DFT results

With r²SCAN+rVV10, we obtain for ZrCl3 (space group P6_3/mcm) (remark: doubtful) a mean density of states in a window of roughly ±0.4 eV centred on E_F of 0.218 states/eV per atom.
With r²SCAN+rVV10, we obtain for a two-dimensional (2D) nanosheet of TiSSe (space group R3m) (2 monolayers) (remark: doubtful) an electron affinity (EA) of 5.8 eV.
With PBEsol, we obtain for the (010) surface of TiNiS2 (space group Imm2) (5.6 Å film) a mean density of states in a window of roughly ±0.2 eV centred on E_F of 1.103 states/eV per atom.
With PBEsol, we obtain for the (0001) face of CdAg3 (space group P6_3/mmc) (4.7-Å-thick slab) a surface formation energy of 0.9 J m-2.